First-principles data

r2SCAN gives the (0001) ZnWN2 surface (space group P63/mmc, hexagonal) a VBM depth below vacuum of 4.38 eV. r2SCAN gives the (131) Ca2CdO3 surface (space group C2/m, monoclinic) a VBM depth below vacuum of 4.48 eV. r2SCAN predicts that the (101) MgB12C2 surface (space group Imma, orthorhombic) has a VBM depth below vacuum of 3.69 eV. r2SCAN+rVV10 gives the (010) V2Se9 surface (space group C2/c, monoclinic) a VBM depth below vacuum of 5.18 eV.